PBEsol gives trigonal InAl3P2As2 (space group P3m1) a volume per atom of 22.8 Å3/atom.
HSEsol gives Co2FeSi (space group Fm-3m) (-3.6% uniaxial strain along [001]) a volume per atom of 10.6 Å3/atom.